1. ordered ZnTe0.5S0.5 (No. 122): HSEsol high-frequency dielectric constant 6.50, lowest zone-center optical phonon frequency 70 cm-1, highest zone-centre vibrational frequency including the LO shift 330 cm-1
2. Li2PdF6 (P42/mnm): r²SCAN0 high-frequency dielectric constant 2.55, lowest zone-center optical phonon frequency 55 cm-1, highest zone-centre vibrational frequency including the LO shift 697 cm-1
3. Ca2Ge7O16 (No. 117): DFT-HSE06 high-frequency dielectric constant 3.15, lowest zone-center optical phonon frequency 41 cm-1, highest zone-centre vibrational frequency including the LO shift 901 cm-1
4. 8H-ZnS (No. 186): r²SCANh high-frequency dielectric constant 5.18, lowest zone-center optical phonon frequency 34 cm-1, highest zone-centre vibrational frequency including the LO shift 348 cm-1; vs experiment: ZnS (phase not stated): electronic permittivity = 5.14 (298 K)
5. Zn2VN3 (No. 36): DFT-r2SCAN high-frequency dielectric constant 8.07, lowest zone-center optical phonon frequency 113 cm-1, highest zone-centre vibrational frequency including the LO shift 872 cm-1, average frequency of the IR-active modes 344 cm-1, ε_ionic 8.16
6. KGaTe2 (No. 122): r²SCANh high-frequency dielectric constant 5.75, lowest zone-center optical phonon frequency 34 cm-1, highest zone-centre vibrational frequency including the LO shift 237 cm-1
7. ordered Ba0.25Sr0.75O (No. 221): PBE0 high-frequency dielectric constant 3.44, lowest zone-center optical phonon frequency 92 cm-1, highest zone-centre vibrational frequency including the LO shift 466 cm-1
8. La3Mo2O10 (No. 1): HSE06, on the structure from r²SCAN+U high-frequency dielectric constant 4.40